Simulation summary

Q: What does r2SCAN meta-GGA give for the Er_Al defect in monoclinic Al3YN4 (Cm, no. 8) (an ordered alloy, on the 2a site with 4 N neighbours at a mean 1.96 Å)?
A: The distance from the Er atom to its nearest neighbour, N (charge 0) is 2.19 Å and the displacement of the Er atom from the lattice site (charge 0) is 0.08 Å.